| compound | symmetry | system | method | result |
|---|---|---|---|---|
| GaAs | F-43m | periodically ordered alloy containing 1 C_As per 8 As lattice sites, neutral Ga8As7C cell of symmetry F-43m | PBEsol | average cell edge a reduced to the host unit cell 5.518 Å |
| Si | Fd-3m | periodically ordered alloy containing 1 Sn_Si per 16 Si lattice sites, neutral Si15Sn cell of symmetry F-43m | r²SCAN | average cell edge a reduced to the host unit cell 5.510 Å; misfit volume per Sn solute atom with respect to the pure host 12.7 Å³ |
| GaN | P6_3mc | periodically ordered alloy containing 1 Sc_Ga per 4 Ga lattice sites, wurtzite structure, neutral Ga3ScN4 cell of symmetry P3m1, Sc fills whole (0001) planes | RPBE | average cell edge a reduced to the host unit cell 3.316 Å; average lattice parameter c referred to the host unit cell 5.368 Å |
| AlN | P6_3mc | periodically ordered alloy containing 1 C_Al per 8 Al lattice sites, wurtzite structure, neutral Al7CN8 cell of symmetry P3m1 | RPBE | average cell edge a reduced to the host unit cell 3.103 Å; average lattice parameter c referred to the host unit cell 4.832 Å |
| Ge | Fd-3m | periodically ordered alloy containing 1 Sn_Ge per 2 Ge lattice sites, neutral GeSn cell of symmetry F-43m | PBEsol | average cell edge a reduced to the host unit cell 6.115 Å |
| InP | F-43m | periodically ordered alloy containing 1 Ga_In per 8 In lattice sites, neutral In7GaP8 cell of symmetry F-43m | r²SCAN | average cell edge a reduced to the host unit cell 5.851 Å; misfit volume per Ga solute atom with respect to the pure host -11.6 Å³ |